Simulation summary

Formula; Functional; Remark; Result
PdCu on AlGaAs₂(001); r2SCAN with HSE06 band edges; this method failed its lab check; "electron barrier height 0.93 eV; hole barrier height 0.81 eV"
amorphous Zr₀.₉Si₀.₁O₁.₂₂N₀.₅₂ on molybdenum disulfide monolayer; r2SCAN with hybrid band edges; "a learned potential made the glass; this method failed its lab check"; "conduction band offset (CBO, barrier for electrons) 1.735 eV; valence band offset (VBO, barrier for holes) 0.237 eV"